Calculated properties

DFT-r2SCAN run on ZrNbFe2Co2 (Imm2) (remark: doubtful: it includes the strain energy of another functional's geometry) finished: energy of mixing from ZrNbCo4 and ZrNbFe4 in the F-43m structure = -2.252 meV/atom
DFT-r2SCAN run on ZrNbFeCo3 (R3m) (remark: doubtful: it includes the strain energy of another functional's geometry) finished: energy of mixing from ZrNbCo4 and ZrNbFe4 in the F-43m structure = -8.199 meV/atom